{"compound": "Sc₃Al₂N₅ (scandium aluminum nitride)", "space_group": "Immm, No. 71", "method": "LDA", "harmonic mean of the directional hole effective masses [m_e]": 0.398}
{"compound": "Ge₂HfO₈Zr", "space_group": "I-4m2, No. 119", "method": "PBE", "harmonic mean of the directional hole effective masses [m_e]": 2.397}
{"compound": "CGeN₈Si₂Sn₂", "space_group": "Pm, No. 6", "method": "LAK", "harmonic mean of the directional hole effective masses [m_e]": 1.819}
{"compound": "In₄SSe₃", "space_group": "R3m, No. 160", "method": "r2SCAN+rVV10", "harmonic mean of the directional hole effective masses [m_e]": 0.230}
{"compound": "InGaSSe", "space_group": "P3m1", "system": "sheet, 4 layers", "method": "PBE+D3(BJ)", "harmonic mean of the directional hole effective masses [m_e]": 2.233}
{"compound": "Mg₂ZnCl₆ (magnesium zinc chloride)", "space_group": "C2/m, No. 12", "method": "PBE+D3(BJ)", "harmonic mean of the directional hole effective masses [m_e]": 1.487}
{"compound": "Mg₂ZnCd₃O₆ (magnesium zinc cadmium oxide)", "space_group": "Cm, No. 8", "method": "LAK", "remark": "doubtful", "harmonic mean of the directional hole effective masses [m_e]": 0.741}
{"compound": "Ge₂HfN₈Si₃", "space_group": "Pm, No. 6", "method": "PBEsol", "remark": "doubtful", "harmonic mean of the directional hole effective masses [m_e]": 1.381}
{"compound": "β-GaS", "space_group": "P63/mmc", "system": "sheet, 2 layers", "method": "r2SCAN+D3(BJ)-ATM", "remark": "doubtful", "harmonic mean of the directional hole effective masses [m_e]": 4.491}
{"compound": "PZT 50/50", "space_group": "P4mm, No. 99", "method": "PBE", "harmonic mean of the directional hole effective masses [m_e]": 0.583}
{"compound": "Na2VBiO6", "space_group": "R3", "method": "PBEsol", "remark": "doubtful", "harmonic mean of the directional hole effective masses [m_e]": 2.053}
{"compound": "Y2ScAlO6", "space_group": "R3", "method": "PBEsol", "harmonic mean of the directional hole effective masses [m_e]": 1.096, "G_VRH [GPa]": 84.51, "Young's modulus (Voigt–Reuss–Hill average) [GPa]": 214.3, "C11 [GPa]": 330.9, "C12 [GPa]": 153.7, "C13 [GPa]": 87.70}